Calculated properties

When the F-Zr pair (FO–ZrHf) in m-HfO2 (charge 0, spin 1/2, on the O site with 3 Hf at a mean 2.08 Å, about C1 symmetry, nucleus: Hf with 7 O at 2.05 to 2.25 Å, 3.36 Å from the atom with the most spin) is calculated with PBEsol on HSE06 geometries, the N↑ − N↓ in the atom's Voronoi cell is 0.033 electrons.
We ran PBEsol on the band of the skeletal bend at CH bonded to two C and Hf (mixed with the skeletal bend at Hf bonded to 11 C and O; the highest in wavenumber of 3 such; 2 modes per cell) at the reacting site after the step O-H* + Hf(MeCp)2Me(OMe) → O-Hf(MeCp)2Me* + MeOH on hydroxylated α-cristobalite SiO2(101) (single silanols, 4.9 OH/nm²) (1.6 nm² surface cell) (remark: not checked against measurements; the product may have lower forms; rough, from few k-points) and found that its total in-plane IR intensity per cell (both components added) is 7.2 km/mol.